Q: What does r2SCAN give for the (100) face of tetragonal Ni-Cu-Al compound Ni4Cu3Al [I4/mmm] (d_slab = 3.6 Å)?
A: The work function φ is 4.86 eV.